DFT results

r2SCAN+rVV10 gives Mg9Zn2O10(OH)F in R-3m (remark: or more) an electron effective mass in the heaviest direction of 50 m_e and an effective hole mass m_h* along the direction of largest mass of 50 m_e.

r2SCAN meta-GGA gives KZr2Ir2Pt2AlAs2 in R3m a magnetic moment per atom of 0.00 μB/atom.

r2SCAN+rVV10 predicts that KBaMg3As3 in P4/nmm has a V/N of 25.8 A^3/atom.

HSE06+D3 predicts that AlTe in R-3m has a calculated lowest direct bandgap of 2.35 eV, a calculated E_g^SOC of 1.19 eV, a ρ_calc of 4.35 g/cm3 and an energy relative to competing phases of 19 meV atom⁻¹.

DFT (PBEsol) gives Pr2Y3Pt2Bi in I-42m a G-modulus of 21 GPa and a Young's modulus of 55 GPa.

r2SCAN meta-GGA predicts that the (100) facet of Co4SnS8 in F-43m (spin-paired calculation) has an ionization potential of 5.66 eV.

r2SCAN meta-GGA predicts that NaAl5ON5H in C2/m has a heat of formation of -1.55 eV per atom.

r2SCAN meta-GGA gives Hf8Cu5Pb2 in P42/mnm a bulk modulus K of 94 GPa.

HSEsol predicts that TlAg4Mg8Ga3Se16 in P-4m2 has a calculated E_g^SOC of 1.99 eV, a ρ_calc of 4.69 g/cm3 and an energy relative to competing phases of 21 meV atom⁻¹.

r2SCAN, harmonic gives ThMn7Pt24 in Pm-3m a min ω_opt(Γ) (r2SCAN, < 0 if imaginary) of 69 cm^-1, a frequency of the top phonon branch at Γ at the r2SCAN level, ignoring LO-TO splitting of 215 cm^-1, a min. cell-doubling phonon freq. (r2SCAN, imaginary as negative) of 42 cm^-1, a r2SCAN most negative phonon frequency (0 if no imaginary modes) of 0 cm^-1, a r²SCAN maximum phonon frequency ω_max of 216 cm^-1 and a r²SCAN mean phonon frequency of 131 cm^-1.

r2SCAN meta-GGA gives chalcopyrite AgAlSe2 a G-modulus of 18 GPa and a Young's modulus of 48 GPa.

r2SCAN meta-GGA gives the (201) surface of Ti6TaSnO in Pmn21 a surface formation energy of 2.03 J m⁻².